Simulation summary

crystal  system  method  remark  energy relative to the wurtzite phase [meV per formula unit]
layered hexagonal GaN doped with 50 cat% In, held flat  stress-free, Ga₂₄In₂₄N₄₈ SQS supercell, one configuration  HSE06 on r2SCAN+rVV10 geometries  not checked against measurements  387.4